Computed values

ferroelectric orthorhombic hafnium oxide, C<sub>O</sub>-C<sub>O</sub> pair, charge -1, spin 1/2, on the O site with 4 Hf at a mean 2.18 Å and the O site with 4 Hf at a mean 2.18 Å, about C1 symmetry, nucleus: Hf with 5 O at 2.07 to 2.22 Å and 2 C at 2.14 to 2.18 Å, 2.18 Å from the atom with the most spin
functional: HSE06 hybrid DFT
remark: hardly checked against measurements for such a metal; the electron may be partly the host's own; the orbital term is left out, and may be large; the isotropic part lacks core polarization
isotropic ¹⁷⁷Hf hyperfine coupling a: -10.5 MHz
axial ¹⁷⁷Hf hyperfine coupling b (A∥ = a + 2b): 0.37 MHz